an unsaturated bond on a Si atom bonded to three O atoms, close to the interface of SiO2 on Si(001) (3.1 Å into the amorphous SiO2 from interface 1, total charge 0, reaction: Si• + H2 → Si-H + H) was studied in r2SCAN (remark: one path at one site in one model; an end point may not be fully relaxed; the same calculation in HSE06 missed its lab check), where its IS energy referenced to the separated reactants, neutral dangling bond and gas-phase H2 equals -0.04 eV, its transition-state energy relative to the isolated neutral dangling bond and gas-phase H2 equals 0.42 eV and its ΔE(∞), reactants and products each at infinite separation equals 0.38 eV.
Within HISS, a Si dangling bond (backed by three Si, a centre of the Pb family) near the interface of SiO2 on Si0.75Ge0.25(110) with the in-plane lattice parameter of the Si0.75Ge0.25 fixed to that of Si (0.7 Å into the Si0.75Ge0.25 from interface 2, total charge 0, reaction: Si• + H2 → Si-H + H) (remark: one path at one site in one model; the released atom ends up bonded, not free; the same calculation in HSE06 missed its lab check) is found to have an IS energy referenced to the separated reactants, neutral dangling bond and gas-phase H2 of 0.46 eV, a transition-state energy relative to the isolated neutral dangling bond and gas-phase H2 of 1.55 eV, a final-state energy relative to the isolated neutral dangling bond and gas-phase H2 of 0.99 eV and a ΔE(∞), reactants and products each at infinite separation of 1.10 eV.
an N dangling bond (backed by three Ga) near the interface of Al2O3 on GaN(0001) (1.1 Å into the GaN from interface 2, the N face, (000-1), of GaN against Al2O3, total charge 0, reaction: among the atoms of N• + H2, a step that breaks N-H and forms N-H) was studied in r2SCAN+rVV10 (remark: one path at one site in one model; not checked against measurements), where its IS energy referenced to the separated reactants, neutral dangling bond and gas-phase H2 equals 0.14 eV, its final-state energy relative to the isolated neutral dangling bond and gas-phase H2 equals 0.14 eV and its ΔE(∞), reactants and products each at infinite separation equals -0.14 eV.